a pair of neutral V and Y atoms in vacuum (lowest electronic state found, unrestricted calculation) was studied in scalar-relativistic MP2 (remark: unlike r2SCAN's), where its net number of unpaired spins at a separation of 0.45 Å equals 2, its net number of unpaired spins at a separation of 1.2 Å equals 2, its net number of unpaired spins at a separation of 1.3 Å equals 2, its net number of unpaired spins at a separation of 2 Å equals 6 and its net number of unpaired spins at a separation of 2.2 Å equals 6.
Within r2SCAN+rVV10, wurtzite GaN with Zn on 8.33% of the cation sites and Ge on 8.33% of the cation sites (stress-free, one quasi-random Ga40Zn4Ge4N48 cell, single domain) (remark: this method missed its lab check) is found to have a piezoelectric tensor component d33 of 2.7 pm/V, a piezoelectric tensor component d31 of -1.4 pm/V, a piezoelectric tensor component d15 of -3.2 pm/V and an effective piezoelectric coefficient d33,f of a clamped film along c of 1.95 pm/V.
Within ωB97M-V//PBE0-D3(BJ), the gas-phase reaction SbH2(SMe) → SbH2 + SMe (remark: not checked against measurements) is found to have a bond dissociation enthalpy, ΔH_298 of 229.5 kJ/mol, a reaction Gibbs free energy at 298 K and 1 bar of 183 kJ/mol, a reaction Gibbs free energy at 500 K and 1 bar of 152 kJ/mol and a reaction Gibbs free energy at 700 K and 1 bar of 121 kJ/mol.
Within r2SCAN ΔSCF on r2SCAN+rVV10 geometries, a surface Ti atom (bonded to 5 N, and to C of the adsorbate; level with the adsorbate-free surface's top heavy atom; one of 2 alike) beside intact adsorbed hexafluorobutadiene on clean TiN(100) (θ = 0.86 nm⁻²) (remark: its lab check passed, but had no case like this; partly dissociated, with a bond stretched by over 18%; its calibration, in a metal, may not carry over; at best metastable, as a reacted form is lower) is found to have a Ti 2p3/2 core-level binding energy relative to EF (calibrated against one experimental peak) of 454.92 eV.
Within r²SCAN, an O atom (bonded to 3 In and 1 Ga; 2.52 Å from the defect) at interstitial H (charge -1; as H on metal; nearest metals Zn at 1.8 Å, In at 1.8 Å, In at 2.8 Å, Ga at 2.9 Å and In at 3.0 Å) in amorphous oxide with a metal composition of In:Ga:Zn = 4:1:1 (remark: such values missed their lab check; a learned potential made the glass; usually not the lowest form at this charge) is found to have a ¹⁷O quadrupole coupling C_Q (eQV_zz/h) of -1.62 MHz and an electric-field-gradient (EFG) asymmetry η of 0.60.
Within r2SCAN-D4/SMD//B3LYP-D4 with 12 explicit outer waters, the stepwise complex formation [ZrCl5(H2O)]⁻ + Cl⁻ ⇌ [ZrCl6]²⁻ + H2O in water (remark: the same calculation in ωB97M-V/SMD missed its lab check; the method's mean absolute error on like measurements is 1.9 log units) is found to have a lg K for complex formation at 25 °C of -6.5.
A vanadium substitutional on zirconium in zirconia (ZrO2) in Pca21 was studied in G0W0@r2SCAN + r2SCAN relaxation energies (remark: less sure for a partly filled d or f shell; the host's gap may be too narrow; not converged with the cell's size; not checked against measurements), where its (0/+1) defect level above the top of the valence band equals 2.08 eV.
a pair of neutral V and Au atoms in vacuum (lowest electronic state found, unrestricted calculation) was studied in scalar-relativistic r2SCAN, where its net number of unpaired spins at a separation of 2.2 Å equals 4.
Within r2SCAN+rVV10 with HSE06 band edges, Ti on Mo's site in 3R-MoS2 in R3m (remark: such peaks were too low in GaN; this method missed its lab check on levels) is found to have a luminescence peak if a centre of charge -2 captures a hole radiatively of 0.74 eV.
Cr-substituted AlN in the layered hexagonal phase, kept flat, with Cr at 25% cation-site occupancy (no applied stress, one SQS realization with cell contents Al36Cr12N48) was studied in r2SCAN+rVV10 (remark: not checked against measurements; a structure has almost no gap, so the k-mesh may be too coarse; an electronic state is unsure), where its E − Ewz equals 49.7 meV per formula unit.
gaseous CoCl3 (name: cobalt trichloride) was studied in ωB97M-V//ωB97X-D3(BJ), where its Co 3d component of the MO emptied upon vertical ionization equals 92 %, its Co 4s component of the MO emptied upon vertical ionization equals 5 % and its r_rms of the orbital vacated on vertical ionisation equals 0.8 angstrom.
Within r2SCAN+rVV10, the reaction N-H* + SiH(NMe2)3 → N-SiH(NMe2)2* + HNMe2 (first ligand exchange) on (0001) surface of β-Si3N4 covered by 6.0 NH2 and 6.0 NH per nm² (surface supercell of 1.50 nm²) is found to have a difference in zero-point energy between the transition state and the adsorbed state of -0.09 eV, a zero-point vibrational energy (ZPVE) correction to the TS energy, relative to the separated reactants of -0.08 eV, a ΔZPE_ads before reaction of 0.02 eV and a ZPE(separated products) − ZPE(separated reactants) of -0.01 eV.